Computed values

Calculations on the (401) surface of SrCuGa in P213 with r2SCAN+rVV10 yield an E$_{surf}$ of 1.05 J/m².

With the study of adsorption in HSE06+D4 (starting from r2SCAN+rVV10's structures), we obtain for monoclinic Pb$_{2}$Rb$_{2}$Se$_{3}$(001) surface in P2$_{1}$/c (slab: large) a ΔE_H* (HSE06+D4) of 0.96 eV.

With r2SCAN meta-GGA, we obtain for cubic CuBaSi in P2$_{1}$3 a formation energy per atom of -0.35 eV/atom.

Calculations on tetragonal RuNdGe in P4/nmm with r2SCAN meta-GGA yield a modulus of rigidity (G) of 45 GPa and a modulus of elasticity in tension of 114 GPa.